{"formula": "gamma-Ca₃P₂O₈(0001) surface", "case": "terminated by Ca over 3 O, from the bulk band edges", "xc": "HSE06", "ionization energy [eV]": 5.61}